First-principles data

Crystal	Space group	System	Theory	Remark	Result
Au7Cu	Fmmm	-	EAM (force field)	without LO-TO splitting	ω_max(Γ) 141 1/cm
SrCaLa₂Pt	No. 123	-	MACE-MPA-0 (machine-learned potential)	-	volume 39 Å³ per atom
SrBiBS4	C2/m	-	PET-MAD-S 1.6 (machine-learned potential)	-	highest phonon frequency at q = 0 for the cell used in the calculation 906.8 1/cm
Be₂Pb₃S₃Se₂	No. 166	-	HISS	-	computed Eg 0.0 eV
BaCdH₂O₂At₂	No. 8	-	r2SCAN	doubtful	hole effective mass (harmonic mean over directions) 1.180 m_e
La₂InSn	No. 123	-	PET-MAD-S 1.6 (machine-learned potential)	-	volume 30 Å³ per atom
ordered Ge₀.₅Si₂.₅C	No. 25	-	r2SCAN	without LO-TO splitting	ω_max(Γ) 675 1/cm
MoCu₃	No. 123	keeping the TaCu₃ lattice	PBEsol	-	phonon-limited in-plane resistivity ρab at 300 K 13.89 micro-ohm cm; λep 0.550; conduction-electron mean free path at 300 K 6.208 nm
LiInSSe	I212121	-	HSE06	-	computed direct gap Eg,dir 2.928 eV; hole effective mass (harmonic mean over directions) 0.526 m_e
LaYO₃	No. 156	(1,1) superlattice	PET-OMat-S (machine-learned potential)	-	volume 15 Å³ per atom
AgSnBi	No. 216	-	r2SCAN	-	volume 27 Å³ per atom
RbIBr₂	No. 166	-	PBEsol+D4	-	softest optical mode frequency at q = 0 (negative if unstable) 37.20 1/cm; mean electronic dielectric constant ε∞ 4.131; long-wavelength index of refraction (isotropic average) 2.032; refractive index difference ne − no 0.661